gallium zinc oxide (amorphous, 1 Ga per 5 Zn), O atom (bonded to 4 Zn; 2.93 Å from the defect) at interstitial H (charge -1; as a hydroxyl; nearest metals Zn at 2.4 Å, Zn at 2.5 Å, Zn at 2.5 Å, Zn at 2.8 Å and Zn at 3.1 Å) / r2SCAN (remark: not checked against measurements; a learned potential made the glass; it may ionize in a larger cell; metals trap two of the electrons, and in HSE06 such forms are almost never as stable as charge +1; without the cell's charged background, about 0.2 eV higher per unit of positive charge; with the core hole its sign may differ) / initial-state O 1s core-level binding energy shift relative to the O average in the defect-free film 0.44 eV / ΔE_B(O 1s, initial state) with respect to the same site in the defect-free cell -0.23 eV